* GaAlAs₂ in #1, neutral Al monovacancy (VAl) (site 2 of 3), vs. pure elements, 24 atoms/cell: MS2 (remark: doubtful: it includes the strain energy of another functional's geometry) formation energy 4.37 eV
* WSeTe in #164, 2D sheet, 3L: HSE06@PBE (remark: doubtful) electron affinity 3.84 eV
* (1 0 1)-oriented LiCuS surface in #131, film thickness 9.5 Å: DFT-PBEsol ionization potential 3.49 eV
* B6P5N in Cm: DFT-r2SCAN calculated largest gap near EF 1.446 eV, calculated highest occupied to lowest unoccupied eigenvalue gap 1.446 eV
* (0 0 1)-oriented NaCl-type scandium monoantimonide surface, film thickness 11.8 Å: DFT-PBE density of states within about 0.2 eV of the Fermi energy 0.176 states/eV per atom
* (1 1 0)-oriented SnGe surface in #216, 8.6 Å thick hydrogen-passivated film: DFT-PBEsol electron affinity 3.79 eV
* Zr3S2Se4 in R3, Br substituting for S (site 2 of 2), 1 in 8: PBE+D3(BJ) lattice parameter a 6.403 Å, c lattice constant 18.01 Å, average distance from the dopant site to its 3 nearest neighbors 2.819 Å, change in average atomic volume 0.472 %
* InAl₂GaAsPSb₂ in #8: DFT-PBEsol CBM effective mass 0.08 m₀
* Sc₅Ta₅Ge₆ in #6: DFT (LDA) (remark: doubtful: it includes the strain energy of another functional's geometry) formation energy -0.60 eV/atom
* rutile nickel difluoride in #136, neutral Ni monovacancy (VNi), supercell size: 24 atoms, chemical potential limit: F-rich: DFT-PBEsol formation energy -2.37 eV
* Sb₂Se₂Te in #160, 2D sheet, 2L: PBE+D3(BJ) energy of cleavage 0.48 J m-2
* (0 1 0)-oriented InGaSb₂ surface in #8, film thickness 5.7 Å: DFT-PBEsol vacuum work function 4.35 eV
* NiSnO₂Cl₂ in #25, 2D sheet, 1-layer: rev-vdW-DF2 mean NN distance 2.184 Å, thickness between the outermost atoms 5.266 Å, lattice parameter a 3.394 Å, cell parameter along the b axis 4.019 Å
* Re₂MoO₉ in #65: DFT-PBE lattice parameter a 7.373 Å, cell parameter along the b axis 12.85 Å, c lattice constant 3.788 Å
* CoNi2Al3 in P-3m1, (10-10) surface, 10.5 Å film: DFT-PBEsol surface energy per unit area 2.26 J m-2
* PtAu in P4/mmm: DFT-r2SCAN bulk modulus 208 GPa
* Ga2AlAsSb2 in P3m1, Si substituting for Sb (next to 3 Al and 1 Ga), 1 in 8: DFT-PBEsol lattice parameter a 4.198 Å, c lattice constant 10.32 Å, average distance from the dopant site to its 4 nearest neighbors 2.425 Å, change in average atomic volume -2.268 %
* Cu₂Al₃, slab model of the (010) surface, ~9 Å slab cut parallel to {331} of the cubic parent structure, with In occupying the outermost Al sites: DFT-r2SCAN vacuum work function 4.05 eV
* In₁₀AlGaTe₁₂, 2D sheet: DFT (LDA) (remark: doubtful: it includes the strain energy of another functional's geometry) enthalpy of mixing from the two-dimensional end members In₅GaTe₆ and In₅AlTe₆ of the same structure type -0.055 meV/atom
* (101̄0)-oriented MoRe surface in #166, film thickness 5.6 Å: DFT-PBEsol density of states within about 0.2 eV of the Fermi energy 1.279 states/eV per atom
* LaY₂Se₃ in #71: DFT-PBEsol ρ 6.267 g/cc, mean NN distance 2.861 Å, lattice parameter a 4.088 Å, cell parameter along the b axis 5.822 Å, c lattice constant 12.33 Å, mean bond length at the La site for 6-fold coordination 2.967 Å
* PbSi3C3Sn, neutral Sn-on-Pb antisite in a sheet, 32-atom cell, from the pure elements: DFT-r2SCAN (remark: doubtful: it includes the strain energy of another functional's geometry) formation energy -0.14 eV
* LiAg₃Br₄ in #12: DFT-PBE (remark: without LO-TO splitting) highest-frequency Γ mode without LO–TO splitting 187 cm^-1
* lithium gallium ditelluride in #160, neutral Te monovacancy (VTe) (next to 3 Ga and 1 Li), vs. pure elements, 28 atoms/cell: DFT (LDA) (remark: doubtful: it includes the strain energy of another functional's geometry) formation energy 3.15 eV